Calculated properties

V4O7F5 (space group P1) by r2SCAN+U shifted to the HSE06 gap → refractive index extrapolated to infinite wavelength 2.13, high-frequency dielectric constant ε∞ 4.52, refractive index at 589 nm 2.36, long-wavelength birefringence 0.730, birefringence Δn at 589 nm 1.150, photon energy at which the direct absorption coefficient reaches 1 μm⁻¹ 2.57 eV
RbCuAuCl6 (space group P1) by r2SCAN+rVV10 shifted to the HSE06 gap → refractive index extrapolated to infinite wavelength 1.95, high-frequency dielectric constant ε∞ 3.78, refractive index at 589 nm 2.08, long-wavelength birefringence 0.461, birefringence Δn at 589 nm 0.646, photon energy at which the direct absorption coefficient reaches 1 μm⁻¹ 2.66 eV
Cs5P2I (space group I4/mcm) by r2SCAN+rVV10 shifted to the HSE06 gap → refractive index extrapolated to infinite wavelength 2.34, high-frequency dielectric constant ε∞ 5.49, refractive index at 589 nm 2.60, long-wavelength birefringence 0.100, birefringence Δn at 589 nm 0.069, photon energy at which the direct absorption coefficient reaches 1 μm⁻¹ 1.11 eV
AcCoTcO6 (space group P312) by r2SCAN+U shifted to the HSE06 gap → refractive index extrapolated to infinite wavelength 2.44, high-frequency dielectric constant ε∞ 5.97, refractive index at 589 nm 2.64, long-wavelength birefringence 0.161, birefringence Δn at 589 nm 0.275, photon energy at which the direct absorption coefficient reaches 1 μm⁻¹ 1.94 eV
Pb2RhF8 (space group P-1) by r2SCAN shifted to the HSE06 gap → refractive index extrapolated to infinite wavelength 1.83, high-frequency dielectric constant ε∞ 3.35, refractive index at 589 nm 1.78, long-wavelength birefringence 0.124, birefringence Δn at 589 nm 0.310, photon energy at which the direct absorption coefficient reaches 1 μm⁻¹ 1.87 eV
Fr2HoAgF6 (space group Fm-3m) by r2SCAN shifted to the HSE06 gap (remark: 4f levels left out) → refractive index extrapolated to infinite wavelength 1.58, high-frequency dielectric constant ε∞ 2.49, refractive index at 589 nm 1.59, Abbe no. 78, photon energy at which the direct absorption coefficient reaches 1 μm⁻¹ 6.33 eV, theoretical optical absorption onset relative to Eg 1.20 eV
MgInMoO4 (space group Imma) by r2SCAN+U shifted to the HSE06 gap → refractive index extrapolated to infinite wavelength 2.03, high-frequency dielectric constant ε∞ 4.11, refractive index at 589 nm 2.09, long-wavelength birefringence 0.052, birefringence Δn at 589 nm 0.063, photon energy at which the direct absorption coefficient reaches 1 μm⁻¹ 3.40 eV
Eu3Ir2H12 (space group P-3m1) by r2SCAN shifted to the HSE06 gap → refractive index extrapolated to infinite wavelength 2.35, high-frequency dielectric constant ε∞ 5.53, refractive index at 589 nm 2.79, long-wavelength birefringence 0.040, birefringence Δn at 589 nm 0.241, photon energy at which the direct absorption coefficient reaches 1 μm⁻¹ 1.90 eV
C14H10O10 (space group P-1) by r2SCAN+rVV10 shifted to the HSE06 gap → refractive index extrapolated to infinite wavelength 1.98, high-frequency dielectric constant ε∞ 3.93, refractive index at 589 nm 2.15, long-wavelength birefringence 0.701, birefringence Δn at 589 nm 0.915, Abbe no. 4.9
Sc2(CN2)3 (space group R-3c) by r2SCAN shifted to the HSE06 gap → refractive index extrapolated to infinite wavelength 2.05, high-frequency dielectric constant ε∞ 4.20, refractive index at 589 nm 2.13, long-wavelength birefringence 0.724, birefringence Δn at 589 nm 0.812, Abbe no. 18
Li2Ca3MgSi2N6 (space group C2/m) by r2SCAN shifted to the HSE06 gap → refractive index extrapolated to infinite wavelength 2.08, high-frequency dielectric constant ε∞ 4.32, refractive index at 589 nm 2.14, long-wavelength birefringence 0.011, birefringence Δn at 589 nm 0.016, Abbe no. 26
KLiCdO2 (space group C2/m) by r2SCAN shifted to the HSE06 gap → refractive index extrapolated to infinite wavelength 1.84, high-frequency dielectric constant ε∞ 3.39, refractive index at 589 nm 1.93, long-wavelength birefringence 0.114, birefringence Δn at 589 nm 0.154, photon energy at which the direct absorption coefficient reaches 1 μm⁻¹ 2.68 eV
γ-MgH2 by r2SCAN shifted to the HSE06 gap → refractive index extrapolated to infinite wavelength 1.87, high-frequency dielectric constant ε∞ 3.50, refractive index at 589 nm 1.92, long-wavelength birefringence 0.017, birefringence Δn at 589 nm 0.019, Abbe no. 25 [experiment: MgH2 (P42/mnm): refractive index = 1.96 (at 589 nm, greatest principal value)]
Sr4AlNbO8 (space group P21/c) by r2SCAN shifted to the HSE06 gap → refractive index extrapolated to infinite wavelength 1.88, high-frequency dielectric constant ε∞ 3.55, refractive index at 589 nm 1.92, long-wavelength birefringence 0.023, birefringence Δn at 589 nm 0.025, Abbe no. 35
C5H3CuIN3S (space group P21/c) by r2SCAN+rVV10 shifted to the HSE06 gap → refractive index extrapolated to infinite wavelength 1.98, high-frequency dielectric constant ε∞ 3.92, refractive index at 589 nm 2.08, long-wavelength birefringence 0.489, birefringence Δn at 589 nm 0.554, photon energy at which the direct absorption coefficient reaches 1 μm⁻¹ 2.53 eV
Sr4Fe3IrO12 (space group P4/m) by r2SCAN+U shifted to the HSE06 gap → refractive index extrapolated to infinite wavelength 2.77, high-frequency dielectric constant ε∞ 7.65, refractive index at 589 nm 2.91, long-wavelength birefringence 0.258, birefringence Δn at 589 nm 0.445, photon energy at which the direct absorption coefficient reaches 1 μm⁻¹ 1.59 eV